* Cu2PtO5 (space group #15): r²SCAN magnetic moment 0.0 μB/atom